The (10-10) surface plane of Y-Nb-Sn compound YNb₆Sn₆ (No. 191) (YNb₂Sn₂ termination above 2 Sn) was studied in r2SCAN meta-GGA, where its work function equals 3.90 eV.

Within r2SCAN meta-GGA, the (011) surface plane of La-Pt-Au compound La₄PtAu₃ (No. 25) (half a layer of Au termination above La) is found to have a work function of 2.83 eV.

The (101) surface of Y3Co4B4N3 (I4/mmm) (ending in Y over Co, B, N and Y) was studied in r2SCAN meta-GGA, where its work function equals 3.41 eV.

Within r2SCAN meta-GGA, the (111) surface plane of Li-Ag-Pb compound Li₂AgPb (No. 216) (half a layer of Li termination above Li and Pb) is found to have a work function of 2.97 eV.

a Sn₂Be₂As₃P(001) slab (No. 5) (Sn termination above As) was studied in r2SCAN meta-GGA, where its work function equals 4.85 eV.

Within r2SCAN meta-GGA, the (100) surface plane of scandium nickel boride (ScNiB₄) (No. 55) (B termination above ScNiB₂) is found to have a work function of 4.68 eV.

Within r2SCAN meta-GGA, the (010) surface plane of Pd-Ga compound Pd₅Ga₃ (No. 55) (half a layer of PdGa termination above Pd) is found to have a work function of 4.58 eV.

The (001) surface plane of Mn-Al compound MnAl₆ (No. 63) (half a layer of Al termination above Al) was studied in r2SCAN meta-GGA, where its work function equals 4.15 eV.